Computed values

| crystal | symmetry | case | functional | remark | result |
|---|---|---|---|---|---|
| NiAs-type nickel bismuthide | - | (11-20)-oriented single crystal, current in the (11-20) plane at 90° to [0001], completely diffuse boundary scattering at the surfaces | r2SCAN + a Boltzmann size-effect model | not checked against measurements; its bulk resistivity comes from a calculation that missed its lab check | square-wire resistivity at 295 K (5 nm wide) 28.0 μΩ cm; square-wire resistivity at 295 K (10 nm wide) 18.7 μΩ cm; square-wire resistivity at 295 K (20 nm wide) 13.9 μΩ cm |
| D022 HfGa3 | I4/mmm, no. 139 | no grain boundaries, completely diffuse surface scattering, orientation average | RPBE + a Boltzmann size-effect model | not checked against measurements; its bulk resistivity comes from a calculation that missed its lab check | square-wire resistivity at 295 K (5 nm wide) 42.4 μΩ cm; square-wire resistivity at 295 K (10 nm wide) 27.4 μΩ cm; square-wire resistivity at 295 K (20 nm wide) 19.9 μΩ cm; square-wire resistivity at 295 K (50 nm wide) 15.5 μΩ cm |
| Re2C (rhenium carbide) | P63/mmc, no. 194 | (0001)-oriented single crystal, current in the (0001) plane at 90° to [11-20], completely diffuse boundary scattering at the surfaces | r2SCAN + a Boltzmann size-effect model | not checked against measurements; its bulk resistivity comes from a calculation that missed its lab check | square-wire resistivity at 295 K (5 nm wide) 42.4 μΩ cm; square-wire resistivity at 295 K (10 nm wide) 26.6 μΩ cm; square-wire resistivity at 295 K (20 nm wide) 18.5 μΩ cm |
| hexagonal magnesium diboride | - | single-crystalline, (10-11) top surface, I ∥ [-12-10], specularity parameter p = 0 at all surfaces | r2SCAN + a Boltzmann size-effect model | not checked against measurements; its bulk resistivity comes from a calculation that missed its lab check | square-wire resistivity at 295 K (5 nm wide) 24.1 μΩ cm; square-wire resistivity at 295 K (10 nm wide) 16.0 μΩ cm; square-wire resistivity at 295 K (20 nm wide) 11.4 μΩ cm |
| Ni2In3 intermetallic | P-3m1, no. 164 | no grain boundaries, completely diffuse surface scattering, orientation average | PBEsol + a Boltzmann size-effect model | not checked against measurements; its bulk resistivity comes from a calculation that missed its lab check | square-wire resistivity at 295 K (5 nm wide) 36.8 μΩ cm; square-wire resistivity at 295 K (10 nm wide) 22.2 μΩ cm; square-wire resistivity at 295 K (20 nm wide) 14.6 μΩ cm; square-wire resistivity at 295 K (50 nm wide) 10.1 μΩ cm |
| CsCl-type MgAu | - | single-crystalline, (001) top surface, I ∥ [100], specularity parameter p = 0 at all surfaces | r2SCAN + a Boltzmann size-effect model | not checked against measurements; its bulk resistivity comes from a calculation that missed its lab check | square-wire resistivity at 295 K (5 nm wide) 19.5 μΩ cm; square-wire resistivity at 295 K (10 nm wide) 12.9 μΩ cm; square-wire resistivity at 295 K (20 nm wide) 9.40 μΩ cm |
| CrB-type HfAl | Cmcm | (100) top surface, current in that plane and perpendicular to [001], single crystal with fully diffuse surfaces | r2SCAN + a Boltzmann size-effect model | not checked against measurements; its bulk resistivity comes from a calculation that missed its lab check | square-wire resistivity at 295 K (5 nm wide) 90.4 μΩ cm; square-wire resistivity at 295 K (10 nm wide) 66.1 μΩ cm; square-wire resistivity at 295 K (20 nm wide) 54.2 μΩ cm |
| delta′-Al3Li | - | (111)-oriented single crystal, current in the (111) plane at 90° to [10-1], completely diffuse boundary scattering at the surfaces | r2SCAN + a Boltzmann size-effect model | not checked against measurements; its bulk resistivity comes from a calculation that missed its lab check | square-wire resistivity at 295 K (5 nm wide) 20.7 μΩ cm; square-wire resistivity at 295 K (10 nm wide) 12.7 μΩ cm; square-wire resistivity at 295 K (20 nm wide) 8.55 μΩ cm |
| C15 HfMo2 | - | single-crystalline, (001) top surface, I ∥ [110], specularity parameter p = 0 at all surfaces | r2SCAN + a Boltzmann size-effect model | not checked against measurements; its bulk resistivity comes from a calculation that missed its lab check | square-wire resistivity at 295 K (5 nm wide) 32.4 μΩ cm; square-wire resistivity at 295 K (10 nm wide) 22.5 μΩ cm; square-wire resistivity at 295 K (20 nm wide) 17.2 μΩ cm |
| titanium silicon carbide | P63/mmc, no. 194 | (11-20)-oriented single crystal, current in the (11-20) plane at 90° to [1-100], completely diffuse boundary scattering at the surfaces | r2SCAN + a Boltzmann size-effect model | not checked against measurements; its bulk resistivity comes from a calculation that missed its lab check | square-wire resistivity at 295 K (5 nm wide) 42.6 μΩ cm; square-wire resistivity at 295 K (10 nm wide) 33.9 μΩ cm; square-wire resistivity at 295 K (20 nm wide) 28.9 μΩ cm |
| TaPd2 intermetallic | Immm, no. 71 | single-crystalline, (100) top surface, I ∥ [010], specularity parameter p = 0 at all surfaces | r2SCAN + a Boltzmann size-effect model | not checked against measurements; its bulk resistivity comes from a calculation that missed its lab check | square-wire resistivity at 295 K (5 nm wide) 29.3 μΩ cm; square-wire resistivity at 295 K (10 nm wide) 20.7 μΩ cm; square-wire resistivity at 295 K (20 nm wide) 16.4 μΩ cm |
| BaAg5 intermetallic | P6/mmm, no. 191 | no grain boundaries, completely diffuse surface scattering, orientation average | r2SCAN with spin–orbit coupling + a Boltzmann size-effect model | not checked against measurements; its bulk resistivity comes from a calculation that missed its lab check | square-wire resistivity at 295 K (5 nm wide) 69.7 μΩ cm; square-wire resistivity at 295 K (10 nm wide) 49.8 μΩ cm; square-wire resistivity at 295 K (20 nm wide) 39.8 μΩ cm; square-wire resistivity at 295 K (50 nm wide) 34.1 μΩ cm |
| FeSi-type PdAl | - | no grain boundaries, completely diffuse surface scattering, orientation average | PBEsol + a Boltzmann size-effect model | not checked against measurements; its bulk resistivity comes from a calculation that missed its lab check; leaves out conduction by topological surface states | square-wire resistivity at 295 K (5 nm wide) 50.5 μΩ cm; square-wire resistivity at 295 K (10 nm wide) 32.0 μΩ cm; square-wire resistivity at 295 K (20 nm wide) 22.5 μΩ cm; square-wire resistivity at 295 K (50 nm wide) 16.8 μΩ cm |
| A15 Mo3Al | - | (110)-oriented single crystal, current in the (110) plane at 90° to [001], completely diffuse boundary scattering at the surfaces | r2SCAN + a Boltzmann size-effect model | not checked against measurements; its bulk resistivity comes from a calculation that missed its lab check | square-wire resistivity at 295 K (5 nm wide) 47.4 μΩ cm; square-wire resistivity at 295 K (10 nm wide) 33.9 μΩ cm; square-wire resistivity at 295 K (20 nm wide) 27.2 μΩ cm |
| alpha-NbPd3 | - | (110)-oriented single crystal, current in the (110) plane at 90° to [1-11], completely diffuse boundary scattering at the surfaces | r2SCAN + a Boltzmann size-effect model | not checked against measurements; its bulk resistivity comes from a calculation that missed its lab check | square-wire resistivity at 295 K (5 nm wide) 42.8 μΩ cm; square-wire resistivity at 295 K (10 nm wide) 28.3 μΩ cm; square-wire resistivity at 295 K (20 nm wide) 20.9 μΩ cm |
| V3B4 (vanadium boride) | Immm, no. 71 | single-crystalline, (111) top surface, I ∥ [1-10], specularity parameter p = 0 at all surfaces | r2SCAN + a Boltzmann size-effect model | not checked against measurements; its bulk resistivity comes from a calculation that missed its lab check | square-wire resistivity at 295 K (5 nm wide) 24.7 μΩ cm; square-wire resistivity at 295 K (10 nm wide) 17.2 μΩ cm; square-wire resistivity at 295 K (20 nm wide) 13.4 μΩ cm |